Calculated properties

the gas-phase reaction Sb(NEtMe)3 → Sb(NHMe)(NEtMe)2 + C2H4 | ωB97M-V//PBE0-D3(BJ) (remark: not checked against measurements) | ΔH^‡(298 K), single step 261.7 kJ/mol | ΔG‡ (298 K, 1 bar), one step 262 kJ/mol | ΔG‡ (500 K, 1 bar), one step 263 kJ/mol | ΔG‡ (700 K, 1 bar), one step 263 kJ/mol
first TS on the Ge–Si cleavage pathway for F⁻ attack on the SiGe model cluster Ge(SiH₃)(OH)₂-SiH₃ in aqueous solution, 2 further explicit waters, etchant at 1 mol/L, associative path; at this point: Ge-F forms | B3LYP-D4/C-PCM | Ge–Si_LG distance (LG: leaving group) 2.384 Å | absolute value of the imaginary frequency 78 cm⁻¹ | internuclear distance of the nascent Ge–F bond 2.425 Å | ∠(forming bond, bond to LG) 74 °
a free-standing (10-10) film of 6 cation layers cut from wurtzite (P63mc) AlN, 2×1 cell, with 2 H2O taken up on each face per 31 Å² cell | r2SCAN+rVV10 (remark: not checked against measurements) | effective coordination number (ECoN) of cation layer 1, counted from the surface (average of the two surfaces) 4.0 | effective coordination number (ECoN) of cation layer 2, counted from the surface (average of the two surfaces) 4.0 | effective coordination number (ECoN) of cation layer 3, counted from the surface (average of the two surfaces) 4.0
amorphous SiO2 with 4.1 OH per nm², reaction O-H* + Ru(tmm)(CO)3 → O-Ru(CO)3(tmm·H)* (Ru(tmm)(CO)3 = tricarbonyl(trimethylenemethane)ruthenium) at a full inhibitor layer of (3-aminopropyl)triethoxysilane (bound by APTES + H* → SiC7H18NO2* + C2H6O; 1.4 per nm²), 1.45 nm² cell | optB88-vdW//r2SCAN+rVV10 (remark: not checked against measurements; one patch of a glass that a learned potential made; the slab has a lower form) | energy change of reaction from isolated reactants to adsorbed products 0.08 eV
in-plane Se divacancy in free-standing monolayer 2H-MoSe₂ | rev-vdW-DF2 (remark: not checked against measurements) | association energy (neutral defects, positive means attraction) 0.09 eV
amorphous gallium-zinc oxide (2:1 Ga:Zn), Zn atom (neighbours O at 1.89, 1.94 and 1.98 Å; nearest metal Ga at 2.80 Å; 1.93 Å from the defect) at an O vacancy (charge +1; the missing O was bonded to 2 Ga and 1 Zn; nearest metals Zn at 1.9 Å, Ga at 2.1 Å, Ga at 2.3 Å, Ga at 3.5 Å and Zn at 3.8 Å) | LAK on r2SCAN geometries (remark: not checked against measurements; a learned potential made the glass; the isotropic part lacks core polarization; this form is never the stable one in HSE06) | a_iso(⁶⁷Zn) 113 MHz | principal value of A(⁶⁷Zn) with the smallest magnitude 100 MHz | principal value of A(⁶⁷Zn) with the second-largest magnitude 105 MHz | zinc-67 principal hyperfine parameter A of largest magnitude 132 MHz
Ta (space group Im-3m), (5 4 -1) surface, unreconstructed, vicinal to (110) | LDA on rescaled PBEsol geometries (remark: not checked against measurements) | γ_surf 2.8 J/m^2
fluorinated monoclinic HfO2(-111), with 18.3 F per nm², one impact of a neutral 25 eV Ar atom, incident along the normal, on a line that passes 1.14 Å from F 1.0 Å above the top and 1.30 Å from Hf 0.5 Å below the top, slab at 0 K, depths below the host's highest atom, negative above it | r2SCAN molecular dynamics (remark: one trajectory, not a mean) | total kinetic energy of the slab atoms after 212.1 fs 8.70 eV